Calculations on the P vacancy in zinc-blende gallium(III) phosphide (charge +2, spin 1/2, about C3v symmetry, nucleus: P with 4 Ga at 2.31 to 2.39 Å, 2.31 Å from the atom with the most spin, mean of 3 alike) with HSE (remark: this charge is never the stable one; the isotropic part lacks core polarization) yield a ³¹P HFC Axx (principal value of smallest magnitude) of -2.40 MHz, a ³¹P principal hyperfine coupling constant (intermediate in magnitude) of -3.89 MHz and a largest-magnitude principal value of the ³¹P hyperfine tensor of 11.5 MHz. With HSE, we obtain for a P self-interstitial in zinc-blende indium(III) phosphide (charge 0, spin 1/2, about Cs symmetry, nucleus: P with 4 In at 2.52 to 2.56 Å, 4.16 Å from the atom with the most spin, mean of 2 alike) (remark: the isotropic part lacks core polarization) a ³¹P HFC Axx (principal value of smallest magnitude) of 22.9 MHz, a ³¹P principal hyperfine coupling constant (intermediate in magnitude) of 23.0 MHz and a largest-magnitude principal value of the ³¹P hyperfine tensor of 34.2 MHz.